DFT results

r2SCAN predicts that an In atom (bonded to 5 O; 3.20 Å from the defect) at an O vacancy (charge 0; the missing O was bonded to 1 In and 2 Ga; nearest metals Ga at 1.5 Å, Ga at 1.7 Å, In at 2.4 Å, In at 3.2 Å and Ga at 3.6 Å) in amorphous phase of InGaZnO4 (3 K/ps quench) (remark: not checked against measurements; a learned potential made the glass; with the core hole its sign may differ) has an initial-state In 1s core-level binding energy shift relative to the In average in the defect-free film of -0.05 eV and a change in the atom's initial-state In 1s binding energy on introducing the defect of -0.07 eV.
r2SCAN predicts that an In atom (bonded to 5 O; 3.24 Å from the defect) at an O vacancy (charge +2; the missing O was bonded to 1 In and 2 Ga; nearest metals Ga at 1.7 Å, Ga at 1.9 Å, In at 2.2 Å, In at 3.2 Å and Ga at 3.5 Å) in non-crystalline In-Ga oxide of metal composition In:Ga = 1:2 (remark: not checked against measurements; a learned potential made the glass; without the cell's charged background, about 0.2 eV higher per unit of positive charge; with the core hole its sign may differ) has an initial-state In 1s core-level binding energy shift relative to the In average in the defect-free film of 0.37 eV and a change in the atom's initial-state In 1s binding energy on introducing the defect of 0.10 eV.
r2SCAN gives an In atom (with a share of the trapped electrons; neighbours O at 2.07, 2.14 and 2.23 Å; nearest metal Zn at 2.59 Å; 2.91 Å from the defect) at interstitial H (charge -1; as a hydroxyl; nearest metals Zn at 2.4 Å, Zn at 2.7 Å, In at 2.7 Å, In at 2.7 Å and In at 2.8 Å) in amorphous phase of In-Ga-Zn-O with 1:3:6 cation stoichiometry (remark: not checked against measurements; a learned potential made the glass; metals trap two of the electrons, and in HSE06 such forms are almost never as stable as charge +1; includes a lasting rearrangement of the glass; without the cell's charged background, about 0.2 eV higher per unit of positive charge; with the core hole its sign may differ) an initial-state In 1s core-level binding energy shift relative to the In average in the defect-free film of 0.38 eV and a change in the atom's initial-state In 1s binding energy on introducing the defect of 0.44 eV.
r2SCAN predicts that an In atom (bonded to 7 O; 3.90 Å from the defect) at an O vacancy (charge 0; the missing O was bonded to 1 In and 3 Zn; nearest metals In at 1.5 Å, Zn at 1.5 Å, Zn at 2.4 Å, Zn at 2.9 Å and In at 3.5 Å) in amorphous phase of In-Ga-Zn-O with 5:1:6 cation stoichiometry (remark: not checked against measurements; a learned potential made the glass; it may ionize in a larger cell; with the core hole its sign may differ) has an initial-state In 1s core-level binding energy shift relative to the In average in the defect-free film of 0.19 eV and a change in the atom's initial-state In 1s binding energy on introducing the defect of 0.17 eV.
r2SCAN predicts that an In atom (bonded to 7 O; to 6 O without the defect; 3.48 Å from the defect) at an O vacancy holding one H (charge -1; as H on metal; the missing O was bonded to 1 In and 2 Zn; nearest metals Zn at 1.9 Å, Zn at 2.2 Å, In at 2.4 Å, In at 2.8 Å and Zn at 3.1 Å) in amorphous phase of In-Ga-Zn-O with 2:1:3 cation stoichiometry (remark: not checked against measurements; a learned potential made the glass; it may ionize in a larger cell; metals trap two of the electrons, and in HSE06 such forms are almost never as stable as charge +1; without the cell's charged background, about 0.2 eV higher per unit of positive charge; with the core hole its sign may differ) has an initial-state In 1s core-level binding energy shift relative to the In average in the defect-free film of 0.26 eV and a change in the atom's initial-state In 1s binding energy on introducing the defect of 0.20 eV.
r2SCAN gives an In atom (bonded to 5 O; 2.27 Å from the defect) at an O vacancy holding one H (charge -1; as H on metal; the missing O was bonded to 1 In and 3 Zn; nearest metals Zn at 1.8 Å, Zn at 2.2 Å, In at 2.3 Å, Zn at 2.5 Å and Zn at 3.1 Å) in non-crystalline In-Zn oxide of metal composition In:Zn = 1:5 (remark: not checked against measurements; a learned potential made the glass; it may ionize in a larger cell; metals trap two of the electrons, and in HSE06 such forms are almost never as stable as charge +1; without the cell's charged background, about 0.2 eV higher per unit of positive charge; with the core hole its sign may differ) an initial-state In 1s core-level binding energy shift relative to the In average in the defect-free film of 0.13 eV and a change in the atom's initial-state In 1s binding energy on introducing the defect of 0.00 eV.
r2SCAN predicts that an In atom (neighbours O at 2.05, 2.08, 2.16, 2.22 and 2.25 Å; nearest metal Zn at 3.02 Å; 2.57 Å from the defect) at interstitial H (charge +1; as a hydroxyl; nearest metals In at 2.6 Å, Ga at 2.6 Å, In at 2.6 Å, Ga at 2.6 Å and In at 2.9 Å) in amorphous In-Ga-Zn oxide (In:Ga:Zn = 2:1:1) (remark: not checked against measurements; a learned potential made the glass; includes a lasting rearrangement of the glass; without the cell's charged background, about 0.2 eV higher per unit of positive charge; with the core hole its sign may differ) has an initial-state In 1s core-level binding energy shift relative to the In average in the defect-free film of -0.02 eV and a change in the atom's initial-state In 1s binding energy on introducing the defect of -0.24 eV.
r2SCAN gives an In atom (bonded to 5 O; 3.21 Å from the defect) at interstitial H (charge -1; as a hydroxyl; nearest metals In at 2.6 Å, In at 2.7 Å, In at 3.0 Å, In at 3.2 Å and In at 3.2 Å) in amorphous In2O3 (a-In2O3) (remark: not checked against measurements; a learned potential made the glass; it may ionize in a larger cell; metals trap two of the electrons, and in HSE06 such forms are almost never as stable as charge +1; includes a lasting rearrangement of the glass; without the cell's charged background, about 0.2 eV higher per unit of positive charge; with the core hole its sign may differ) an initial-state In 1s core-level binding energy shift relative to the In average in the defect-free film of 0.25 eV and a change in the atom's initial-state In 1s binding energy on introducing the defect of 0.34 eV.
r2SCAN predicts that an In atom (bonded to 6 O; 4.00 Å from the defect) at an O vacancy (charge 0; the missing O was bonded to 3 In and 1 Zn; nearest metals In at 1.7 Å, In at 2.1 Å, Zn at 2.3 Å, In at 2.4 Å and Zn at 3.3 Å) in amorphous phase of In-Ga-Zn-O with 4:1:1 cation stoichiometry (remark: not checked against measurements; a learned potential made the glass; it may ionize in a larger cell; with the core hole its sign may differ) has an initial-state In 1s core-level binding energy shift relative to the In average in the defect-free film of -0.10 eV and a change in the atom's initial-state In 1s binding energy on introducing the defect of 0.05 eV.
r2SCAN predicts that an In atom (bonded to 5 O; to 6 O without the defect; 2.44 Å from the defect) at an O vacancy (charge +2; the missing O was bonded to 1 In and 3 Zn; nearest metals Zn at 2.0 Å, Zn at 2.3 Å, In at 2.4 Å, Zn at 2.6 Å and Zn at 3.3 Å) in amorphous phase of In-Ga-Zn-O with 1:1:4 cation stoichiometry (remark: not checked against measurements; a learned potential made the glass; without the cell's charged background, about 0.2 eV higher per unit of positive charge; with the core hole its sign may differ) has an initial-state In 1s core-level binding energy shift relative to the In average in the defect-free film of 0.49 eV and a change in the atom's initial-state In 1s binding energy on introducing the defect of 0.68 eV.
r2SCAN predicts that an In atom (bonded to 5 O; 2.59 Å from the defect) at interstitial H (charge +1; as a hydroxyl; nearest metals Zn at 2.4 Å, In at 2.5 Å, Zn at 2.5 Å, In at 2.6 Å and In at 2.6 Å) in amorphous phase of In-Ga-Zn-O with 4:2:3 cation stoichiometry (remark: not checked against measurements; a learned potential made the glass; without the cell's charged background, about 0.2 eV higher per unit of positive charge; with the core hole its sign may differ) has an initial-state In 1s core-level binding energy shift relative to the In average in the defect-free film of -0.09 eV and a change in the atom's initial-state In 1s binding energy on introducing the defect of 0.06 eV.
r2SCAN gives an In atom (bonded to 5 O; 3.13 Å from the defect) at an O vacancy holding two H (charge +2; as one H on metal and a hydroxyl; the missing O was bonded to 3 In and 1 Zn; nearest metals Zn at 1.9 Å, In at 2.2 Å, In at 2.2 Å, In at 2.7 Å and Zn at 3.3 Å) in non-crystalline In-Zn oxide of metal composition In:Zn = 1:1 (remark: not checked against measurements; a learned potential made the glass; the structure isn't a minimum in HSE06; without the cell's charged background, about 0.2 eV higher per unit of positive charge; with the core hole its sign may differ) an initial-state In 1s core-level binding energy shift relative to the In average in the defect-free film of -0.30 eV and a change in the atom's initial-state In 1s binding energy on introducing the defect of 0.04 eV.
r2SCAN gives an In atom (bonded to 6 O and 1 H; to 7 O without the defect; 1.93 Å from the defect) at interstitial H (charge -1; as H on metal; nearest metals In at 1.9 Å, In at 1.9 Å, Ga at 2.5 Å, Ga at 2.6 Å and In at 3.2 Å) in amorphous In-Ga oxide (In:Ga = 2:1) (remark: not checked against measurements; a learned potential made the glass; usually not the lowest form at this charge; includes a lasting rearrangement of the glass; without the cell's charged background, about 0.2 eV higher per unit of positive charge; with the core hole its sign may differ) an initial-state In 1s core-level binding energy shift relative to the In average in the defect-free film of 0.07 eV and a change in the atom's initial-state In 1s binding energy on introducing the defect of 0.06 eV.
r2SCAN gives an In atom (bonded to 4 O; to 5 O without the defect; 2.71 Å from the defect) at an O vacancy (charge +2; the missing O was bonded to 3 In and 1 Zn; nearest metals Zn at 2.3 Å, In at 2.3 Å, In at 2.4 Å, In at 2.7 Å and Zn at 3.1 Å) in amorphous phase of In-Ga-Zn-O with 10:1:1 cation stoichiometry (remark: not checked against measurements; a learned potential made the glass; without the cell's charged background, about 0.2 eV higher per unit of positive charge; with the core hole its sign may differ) an initial-state In 1s core-level binding energy shift relative to the In average in the defect-free film of 0.93 eV and a change in the atom's initial-state In 1s binding energy on introducing the defect of 0.57 eV.
r2SCAN gives an In atom (bonded to 5 O; 3.16 Å from the defect) at an O vacancy holding two H (charge +2; as one H on metal and a hydroxyl; the missing O was bonded to 3 In; nearest metals In at 1.8 Å, In at 2.2 Å, In at 2.3 Å, In at 3.7 Å and In at 3.7 Å) in non-crystalline In-Ga oxide of metal composition In:Ga = 3:1 (remark: not checked against measurements; a learned potential made the glass; without the cell's charged background, about 0.2 eV higher per unit of positive charge; with the core hole its sign may differ) an initial-state In 1s core-level binding energy shift relative to the In average in the defect-free film of 0.15 eV and a change in the atom's initial-state In 1s binding energy on introducing the defect of 0.10 eV.
r2SCAN gives an In atom (bonded to 6 O; to 5 O without the defect; 3.72 Å from the defect) at interstitial H (charge -1; as H on metal; nearest metals In at 1.7 Å, Ga at 2.5 Å, Ga at 2.6 Å, Ga at 3.3 Å and Ga at 3.3 Å) in amorphous phase of In-Ga-Zn-O with 2:2:1 cation stoichiometry (remark: not checked against measurements; a learned potential made the glass; the structure isn't a minimum in HSE06; usually not the lowest form at this charge; without the cell's charged background, about 0.2 eV higher per unit of positive charge; with the core hole its sign may differ) an initial-state In 1s core-level binding energy shift relative to the In average in the defect-free film of -0.34 eV and a change in the atom's initial-state In 1s binding energy on introducing the defect of -0.24 eV.
r2SCAN predicts that an In atom (bonded to 4 O; to 5 O without the defect; 2.69 Å from the defect) at an O vacancy (charge +2; the missing O was bonded to 3 In and 1 Zn; nearest metals In at 2.3 Å, Zn at 2.5 Å, In at 2.7 Å, In at 3.2 Å and In at 3.3 Å) in non-crystalline In-Zn oxide of metal composition In:Zn = 1:2 (remark: not checked against measurements; a learned potential made the glass; without the cell's charged background, about 0.2 eV higher per unit of positive charge; with the core hole its sign may differ) has an initial-state In 1s core-level binding energy shift relative to the In average in the defect-free film of 0.05 eV and a change in the atom's initial-state In 1s binding energy on introducing the defect of 0.27 eV.
r2SCAN predicts that an In atom (bonded to 5 O; to 6 O without the defect; 2.52 Å from the defect) at an O vacancy (charge +2; the missing O was bonded to 3 In and 1 Ga; nearest metals Ga at 2.0 Å, In at 2.3 Å, In at 2.5 Å, In at 2.7 Å and In at 3.3 Å) in amorphous In-Ga oxide (In:Ga = 1:1) (remark: not checked against measurements; a learned potential made the glass; without the cell's charged background, about 0.2 eV higher per unit of positive charge; with the core hole its sign may differ) has an initial-state In 1s core-level binding energy shift relative to the In average in the defect-free film of -0.04 eV and a change in the atom's initial-state In 1s binding energy on introducing the defect of 0.24 eV.
r2SCAN gives an In atom (bonded to 6 O; 3.35 Å from the defect) at interstitial H (charge -1; as a hydroxyl; nearest metals Zn at 2.6 Å, Ga at 2.6 Å, Ga at 2.7 Å, In at 3.3 Å and In at 3.3 Å) in amorphous phase of In-Ga-Zn-O with 1:3:2 cation stoichiometry (remark: not checked against measurements; a learned potential made the glass; metals trap two of the electrons, and in HSE06 such forms are almost never as stable as charge +1; without the cell's charged background, about 0.2 eV higher per unit of positive charge; with the core hole its sign may differ) an initial-state In 1s core-level binding energy shift relative to the In average in the defect-free film of 0.09 eV and a change in the atom's initial-state In 1s binding energy on introducing the defect of 0.08 eV.
r2SCAN predicts that an In atom (bonded to 5 O; to 6 O without the defect; 2.35 Å from the defect) at an O vacancy (charge 0; the missing O was bonded to 2 In and 1 Ga; nearest metals In at 1.7 Å, In at 2.3 Å, Ga at 2.4 Å, Ga at 3.1 Å and Zn at 3.5 Å) in amorphous phase of In-Ga-Zn-O with 3:1:2 cation stoichiometry (remark: not checked against measurements; a learned potential made the glass; it may ionize in a larger cell; with the core hole its sign may differ) has an initial-state In 1s core-level binding energy shift relative to the In average in the defect-free film of 0.36 eV and a change in the atom's initial-state In 1s binding energy on introducing the defect of 0.26 eV.
r2SCAN predicts that an In atom (bonded to 5 O; 3.13 Å from the defect) at interstitial H (charge +1; as a hydroxyl; nearest metals Zn at 2.4 Å, Zn at 2.5 Å, Zn at 2.6 Å, In at 2.7 Å and Zn at 2.8 Å) in non-crystalline In-Zn oxide of metal composition In:Zn = 1:3 (remark: not checked against measurements; a learned potential made the glass; includes a lasting rearrangement of the glass; without the cell's charged background, about 0.2 eV higher per unit of positive charge; with the core hole its sign may differ) has an initial-state In 1s core-level binding energy shift relative to the In average in the defect-free film of 0.21 eV and a change in the atom's initial-state In 1s binding energy on introducing the defect of -0.01 eV.
r2SCAN gives an In atom (bonded to 6 O; 2.06 Å from the defect) at an O vacancy (charge +2; the missing O was bonded to 3 In and 1 Ga; nearest metals In at 2.1 Å, In at 2.5 Å, In at 2.5 Å, Ga at 2.8 Å and Ga at 3.7 Å) in amorphous In-Ga-Zn oxide (In:Ga:Zn = 3:2:1) (remark: not checked against measurements; a learned potential made the glass; without the cell's charged background, about 0.2 eV higher per unit of positive charge; with the core hole its sign may differ) an initial-state In 1s core-level binding energy shift relative to the In average in the defect-free film of 0.06 eV and a change in the atom's initial-state In 1s binding energy on introducing the defect of 0.16 eV.
r2SCAN gives an In atom (bonded to 5 O; 2.56 Å from the defect) at interstitial H (charge -1; as H on metal; nearest metals Zn at 1.6 Å, Zn at 1.7 Å, In at 2.6 Å, In at 2.7 Å and In at 3.5 Å) in amorphous In-Ga-Zn oxide (In:Ga:Zn = 3:1:1) (remark: not checked against measurements; a learned potential made the glass; usually not the lowest form at this charge; includes a lasting rearrangement of the glass; without the cell's charged background, about 0.2 eV higher per unit of positive charge; with the core hole its sign may differ) an initial-state In 1s core-level binding energy shift relative to the In average in the defect-free film of -0.12 eV and a change in the atom's initial-state In 1s binding energy on introducing the defect of 0.05 eV.
r2SCAN predicts that an In atom (bonded to 5 O; to 6 O without the defect; 2.62 Å from the defect) at an O vacancy holding two H (charge 0; as two H on metals; the missing O was bonded to 4 In and 1 Zn; nearest metals Zn at 1.7 Å, In at 2.4 Å, In at 2.6 Å, In at 2.7 Å and In at 2.7 Å) in non-crystalline In-Zn oxide of metal composition In:Zn = 5:1 (remark: not checked against measurements; a learned potential made the glass; with the core hole its sign may differ) has an initial-state In 1s core-level binding energy shift relative to the In average in the defect-free film of 0.16 eV and a change in the atom's initial-state In 1s binding energy on introducing the defect of 0.33 eV.